In2Al2GaP5 (C2); GGA-PBE; volume 23.2 Å³/atom
Ba3CdP2O (P4/mmm), keeping the Ba3ZnP2O lattice; GGA-PBE; hole mass (harmonic mean over directions) 0.308 m_e
PbSnPF (Amm2); PET-MAD-S 1.6 (machine-learned potential) (remark: doubtful: it relaxed to a cell whose proportions differ from the given one's by over 8%; without LO-TO splitting); top optical phonon 317 cm-1
BaSrZr2O6 (Amm2); LDA (remark: doubtful); hole mass (harmonic mean over directions) 1.287 m_e